DFT results

Within DFT-PBEsol, fcc Rh Σ9 (221)[1-10] symmetrical tilt grain boundary with Ta impurity (one solute per 0.87 nm² of boundary area) (remark: the same calculation in r2SCAN missed its lab check) is found to have a segregation energy from a substitutional site in bulk Rh (negative if bound) (most stable site) of -0.22 eV.